At the scalar-relativistic r2SCAN level, the O + Rh system (two neutral atoms in free space) (lowest electronic state found, positive if the Rh end is positive) shows a dipole moment (0.15 Å apart) of -0.98 D, a dipole moment (0.2 Å apart) of 0.58 D, a dipole moment (0.25 Å apart) of 1.07 D, a dipole moment (0.3 Å apart) of 1.16 D, a dipole moment (0.35 Å apart) of 0.88 D and a dipole moment (0.4 Å apart) of 0.38 D.

At the PBE0-D3(BJ) level, gaseous In(CF3)3 shows a dipole moment of 0.07 D, a HOMO energy of -8.84 eV, a calculated HOMO-LUMO gap of 5.91 eV, a zero-point energy of 103.8 kJ/mol, a standard entropy at 298 K of 543 J/(mol K) and a harmonic wavenumber of the strongest infrared band of 1141 cm-1.

At the ωB97M-V without VV10//ωB97X-D3(BJ) level, gaseous HfClBr3 (name: tribromochlorohafnium) shows a dipole moment of 0.11 D.

At the ωB97X-D3(BJ) level, gaseous RhH(SiHCl2)(acac) (acac: acetylacetonate) shows a dipole moment of 2.33 D.